DFT results

Y₃AlO₆ in No. 8 by HSE06@PBE -> calculated smallest direct gap 5.004 eV
B₆N₅P in No. 8, (010) biaxial strain, ε = -1% by DFT-PBEsol -> volume 6.7 Å³/atom